| Crystal | Symmetry | System | Theory | Remark | Result |
|---|---|---|---|---|---|
| HfSiO₄ | I4₁/amd | complex formed by Ti incorporated on the Hf sublattice and the Hf vacancy | HSE06 hybrid DFT | Ti_Hf–v_Hf(-5) may not be converged; v_Hf(-4) may not be converged | binding energy (positive if they attract) (Ti_Hf(-1) + v_Hf(-4) → Ti_Hf–v_Hf(-5)) -1.20 eV |
| DyTlTe₂ | R-3m | (0001) surface plane, terminated by half a layer of Tl over Te | r²SCAN+rVV10 | 4f levels left out | tensile surface stress averaged over directions 0.2 N/m |